DFT results

r2SCAN+rVV10 predicts that the reaction SiH4(g) + H* → SiH3* + H2(g) (exchange with a surface group; the molecule's Si atom gives one of its own H atoms to the leaving group, and takes the surface's) at a surface Si atom on H/Si(001)-(2×1) with ε∥ = +1.5% (slab model with a 2.44 nm² lateral cell) has a r(Si-Si), bond formed, in the product geometry of 2.34 Å and a length of the newly formed Si-H bond in the product of 1.49 Å.